DFT results

At the DFT-PBE level, Al3P2As in Pmm2 shows a volume of 21.7 Å³ per atom.

According to PBEsol+D3, CsCl-type caesium bromide in #221 (P = 3 GPa) has a hole mass (harmonic mean over directions) of 0.833 m_e.